DFT results

compound & system & functional & remark & result \\
\hline
initially bare Si(100), with buckled dimers (p(2×2)), after adsorbing 1.7 HCl per nm² & reaction HCl(g) → HCl(surface, split or whole), 1.18 nm² cell & RPBE//r2SCAN+rVV10 & r2SCAN+rVV10 missed its lab check on metals & mean energy of reaction for building up this coverage from zero -2.35 eV; incremental reaction energy, averaged from 0.8 per nm² up to this coverage -2.39 eV \\
atomic Cl adsorbed on GaN(0001), with three F for every four top Ga atoms & coverage 0.95 per nm² & rev-vdW-DF2//r2SCAN+rVV10 & not checked against measurements; a self-trapped state could be lower; the gap nearly closes, so it's sensitive to the cell and method; the slab has an unscreened polarization field; a bond of the surface opens & E_slab+ads − E_slab − E_ads,free -1.88 eV; binding energy relative to ½ Cl2 (negative = more stable than ½ Cl2) -0.47 eV \\
cation-anion co-doped m-HfO2 (P21/c), Gd on 6.25% of cation sites, F on 3.12% of anion sites & stress-free, one quasi-random Hf30Gd2O62F2 cell & r2SCAN+rVV10 & - & ECN of F 2.8; mean bond length around F 2.204 angstrom \\
the gas-phase dissociative ionization e⁻ + TeH(SiMe3) → Te(SiMe3) + H⁺ + 2 e⁻ & - & B2GP-PLYP-D3(BJ)//ωB97X-D3(BJ) & not checked against measurements & thermochemical threshold at 0 K 16.23 eV \\